When InP (110) covered by PtSi is calculated with r²SCAN with HSE06 band edges (remark: this method failed a lab check: a barrier's change between two contacts on one III–V crystal; this method failed a lab check: a barrier's change between two nitrides or other such compounds on Si or Ge), the φ_Bn is 0.351 eV and the φ_Bp is 0.985 eV.

We ran r²SCAN+rVV10 with HSE06 band edges on Ni (111) deposited on CaSnO3 (001) and found that its φ_Bn is 0.607 eV.